ZnInAsSe (space group R3m, rhombohedral)
functional: perturbation theory (r²SCAN)
electronic permittivity, as AMSET was given it: 9.0

K2PdF4 (space group C2/m)
functional: rev-vdW-DF2
volume: 17 Å³/atom

Mg2CdSe3 (space group Cmc2_1, orthorhombic)
functional: HSEsol
calculated band gap: 2.9 eV

anti-ThCr2Si2-type Er2BiO2
functional: r²SCAN
remark: 4f moments left out
net magnetic moment: 0.0 μB/atom